ωB97M-V/C-PCM//B3LYP-D4 run on B-O bond cleavage in B(OH)₂-OSi(OH)₃ (a borosilicate glass cluster model) by F⁻ in aqueous solution, 1 further explicit water, etchant at 1 mol/L, associative path (remark: this method missed its lab check; with so few waters the separated reactants lie too high, so the etchant seems too reactive) finished: reactant-complex free energy at 25 °C, referenced to the free reactants = -34.7 kJ mol⁻¹, Gibbs free energy of the first transition state (B-F bond formation) relative to the separated reactants at 25 °C = 2.2 kJ mol⁻¹, G(adduct intermediate) − G(separated reactants) at 25 °C = -38.2 kJ mol⁻¹, Gibbs free energy of TS2 (B–O bond cleavage) relative to the separated reactants at 25 °C = 45.0 kJ mol⁻¹, Gibbs free energy change from the separated reactants to the product complex at 25 °C = -34.3 kJ mol⁻¹
PBE0-D3(BJ)/SMD//B3LYP-D4 run on the aqueous cleavage of the Si-Si bond of SiH3-SiH3 (a cluster model of silicon) by OH⁻, no further explicit waters, etchant at 1 mol/L, associative path (remark: this method missed its lab check; with so few waters the separated reactants lie too high, so the etchant seems too reactive) finished: reactant-complex free energy at 25 °C, referenced to the free reactants = 14.9 kJ mol⁻¹, relative Gibbs energy of intermediate 1 (adduct, 25 °C, separated reactants = 0) = -19.4 kJ mol⁻¹, G_rel of intermediate 2 after bond scission and attachment of a new group to the center (25 °C, reference: separated reactants) = -30.6 kJ mol⁻¹, Gibbs energy ΔG of transition state 3 (hydrogen transfer step) with respect to infinitely separated reactants at 25 °C = -25.3 kJ mol⁻¹, Gibbs free energy change from the separated reactants to the product complex at 25 °C = -82.9 kJ mol⁻¹
LC-ωPBE-D3(BJ)/SMD//B3LYP-D4 run on aqueous WO₂(OH)-OWO₂OH + HF reaction (W–O cleavage, WO₃ cluster model), 4 further explicit waters, etchant at 1 mol/L, a path on which the metal first binds the new group (remark: this method missed its lab check; includes the metal's uptake of water; the metal may hold too few waters; forms with a further bridge, which can be much lower, were left out) finished: reactant-complex free energy at 25 °C, referenced to the free reactants = -37.4 kJ mol⁻¹, Gibbs activation energy ΔG‡ of TS1 measured from the separate reactants (2 H transfers with formation of the W-F bond, 25 °C) = -19.5 kJ mol⁻¹, G_rel of the intermediate after coordination of a new non-water ligand to the metal and before bond cleavage (25 °C, reference: separated reactants) = -70.7 kJ mol⁻¹, Gibbs free energy of TS2 (W–O bond cleavage) relative to the separated reactants at 25 °C = -15.5 kJ mol⁻¹, Gibbs free energy change from the separated reactants to the product complex at 25 °C = -48.1 kJ mol⁻¹
ωB97M-V/SMD//B3LYP-D4 run on Si(SiH₃)₃-Cl + HF₂⁻ (Si-Cl cleavage in water, cluster model of halogen-etched Si), 6 further explicit waters, etchant at 1 mol/L, associative path (remark: this method missed its lab check) finished: reactant-complex free energy at 25 °C, referenced to the free reactants = 17.8 kJ mol⁻¹, G(adduct intermediate) − G(separated reactants) at 25 °C = -4.2 kJ mol⁻¹, Gibbs free energy change from the separated reactants to the product complex at 25 °C = -21.4 kJ mol⁻¹
ωB97M-V/SMD//B3LYP-D4 run on the aqueous cleavage of the Si-Si bond of SiF3-SiH2SiH3 (a cluster model of silicon) by HF2⁻, 3 further explicit waters, etchant at 1 mol/L, associative path (remark: this method missed its lab check) finished: reactant-complex free energy at 25 °C, referenced to the free reactants = 16.7 kJ mol⁻¹, relative Gibbs energy of intermediate 1 (adduct, 25 °C, separated reactants = 0) = -16.8 kJ mol⁻¹, free energy of the second transition state (Si–F bond formation and hydrogen transfer) with respect to the isolated reactants at 25 °C = 2.0 kJ mol⁻¹, Gibbs free energy of the second intermediate (adduct) relative to the separated reactants at 25 °C = -12.7 kJ mol⁻¹, Gibbs energy of the third transition state relative to the separated reactants (Si-Si breaks and H transfer, 25 °C) = 35.4 kJ/mol, Gibbs free energy change from the separated reactants to the product complex at 25 °C = -155.1 kJ mol⁻¹
LC-ωPBE-D3(BJ)/SMD//B3LYP-D4 run on Ge–O bond rupture in GeH₃-OH on reaction with HF in aqueous medium, 3 further explicit waters, etchant at 1 mol/L, associative path (remark: this method missed its lab check) finished: reactant-complex free energy at 25 °C, referenced to the free reactants = 15.0 kJ mol⁻¹, Gibbs free energy change from the separated reactants to the product complex at 25 °C = 14.9 kJ mol⁻¹
PBE0-D3(BJ)/SMD//B3LYP-D4 run on H₃O⁺-assisted cleavage of the Sc–O bond by HF in water for the Sc(OH)₂(H₂O)-OSc(OH)₂(H₂O) cluster model of Sc₂O₃, 3 further explicit waters, etchant at 1 mol/L, its parts already together, a path on which the metal first binds the new group (remark: this method missed its lab check; includes the metal's uptake of water; the metal may hold too few waters; forms with a further bridge, which can be much lower, were left out) finished: reactant-complex free energy at 25 °C, referenced to the free reactants = -140.9 kJ mol⁻¹, Gibbs free energy of the first transition state (Sc-F bond formation) relative to the separated reactants at 25 °C = -120.5 kJ mol⁻¹, Gibbs free energy change from the separated reactants to the product complex at 25 °C = -157.6 kJ mol⁻¹
ωB97M-V/SMD//B3LYP-D4 run on water-induced rupture of the Ge–Ge bond in the model germanium cluster Ge(GeH₃)₃-GeH₃ with the aid of H₃PO₄ in aqueous medium, 3 further explicit waters, etchant at 1 mol/L, direct path with no adduct (remark: this method missed its lab check) finished: reactant-complex free energy at 25 °C, referenced to the free reactants = 27.4 kJ mol⁻¹, Gibbs free energy of the first transition state (Ge-O bond formation and Ge-Ge bond cleavage) relative to the separated reactants at 25 °C = 176.7 kJ mol⁻¹, ΔG of the intermediate vs. separated reactants (bond broken, new group bound to the center, 25 °C) = 172.2 kJ mol⁻¹